Simulation summary

Crystal  Space group  Case  Functional  Result
pentaniobium trisilicide  I4/mcm  -  DFT (r2SCAN)  spectral reflectance R(λ) at 450 nm 47 %; spectral reflectance R(λ) at 550 nm 50 %; spectral reflectance R(λ) at 633 nm 54 %; spectral reflectance R(λ) at 650 nm 54 %
ScZrNiIr  F-43m  -  DFT (r2SCAN)  perceptual lightness L* 69; CIE 1976 a* coordinate 5; CIELAB b* (+ yellow, − blue) 4; CIE 1976 a,b chroma 6
As2 S1 Sc6  C2/m  -  DFT (r2SCAN)  electric field gradient (EFG) Vzz at arsenic nuclei -5.55 ×10²¹ V/m²; As quadrupolar asymmetry parameter ηQ 0.39; unsigned quadrupole coupling constant (QCC) of As 41.7 MHz; highest nuclear quadrupole resonance frequency of arsenic 21.4 MHz; electric field gradient (EFG) Vzz at sulfur nuclei -1.74 ×10²¹ V/m²; S quadrupolar asymmetry parameter ηQ 0.49
C16H20N8O8Zn  P-1  -  r2SCAN+rVV10 shifted to the HSE06 gap  index of refraction at 43° to the b-axis for a wavelength of 589 nm 1.50; index of refraction at 57° to the b-axis for a wavelength of 589 nm 1.89; refractive index at 589 nm for light polarized at 31° to a 2.09
Au3 Rh1 Zn7  Cmcm  -  DFT (r2SCAN)  Rh-4d N(EF) per eV per Rh atom 0.42; Au-5d N(EF) per eV per Au atom 0.067; Zn-3d N(EF) per eV per Zn atom 0.007
Pd5Ge2  C2/c  -  DFT (r2SCAN)  average imaginary part of the interband relative permittivity (800–2500 nm) 45
Pd5 Sn7  C2  119Sn Mössbauer spectroscopy  DFT (r2SCAN)  average isomer shift relative to CaSnO3 or SnO2 2.13 mm/s
Mg2AuGaSe4  I-42m  -  r2SCAN+rVV10  ρ_calc 5.24 g/cm^3
Cr2 Np1 Rb2 S6  C2/m  -  DFT (r2SCAN)  V/N 25.1 A^3/atom
Bi2 La4 Sb1 Te1  P2/m  -  r2SCAN+rVV10  unscreened free-carrier plasma energy ħω_p 3.02 eV; energy of the lowest-lying plasmon 0.85 eV; width of the transparency window above the plasmon 0.27 eV; solar absorptivity of the opaque material 63 %; VLT (10 nm film) 39 %; width of the hyperbolic region 0.00 eV
Bi1 In1 P1 Sr2  P21/m  -  r2SCAN+rVV10  electronic density of states N(EF) with SO coupling 0.40 per eV per atom
KNiCl3  P63/mmc  -  r2SCAN+U  Ni–Cl nearest-neighbor distance 2.41 Å; K–Cl nearest-neighbor distance 3.43 Å